Computed values

Compound  Space group  Functional  Refractive index at 589 nm (E ⊥ c)  Index of refraction along c at a wavelength of 589 nm
Mg₂InPaO₆  R3  r²SCAN shifted to the HSE06 gap  1.96  1.94